Within rev-vdW-DF2//r²SCAN+rVV10, the reaction MoO2Br2 → MoO2Br* + Br* on clean (100)-oriented TiN surface (slab cell with a surface area of 1.16 nm²) (remark: not checked against measurements) is found to have a final-state energy with products adsorbed, relative to reactants at infinite separation of -3.59 eV. The reaction [C5H7O2]* + Ru(EtCp)2 → EtCp* + [C5H7O2]Ru(EtCp)* (Ru(EtCp)2 = bis(ethylcyclopentadienyl)ruthenium) at a full inhibitor layer of acetylacetone (enol) (bound by Hacac + OH* → C5H7O2* + H2O; 3.1 per nm²) on amorphous Ta2O5 with 4.7 OH per nm² (1.27 nm² cell) was studied in optB88-vdW//r²SCAN+rVV10 (remark: not checked against measurements; one patch of a glass that a learned potential made; the slab has a lower form), where its final-state energy with products adsorbed, relative to reactants at infinite separation equals 2.24 eV. Within r²SCAN+rVV10//rev-vdW-DF2, the reaction CH2NH2* → CH2NH* + H* on Sc/Si-terminated ScSi(010) (axes c < a < b) (remark: not checked against measurements) is found to have a reaction energy for separately adsorbed reactants and products of -0.01 eV. the reaction AlBr* → Al* + Br* on W(110) was studied in optB88-vdW//rev-vdW-DF2 (remark: this method puts whole depositions too far uphill), where its reaction energy for separately adsorbed reactants and products equals -0.27 eV.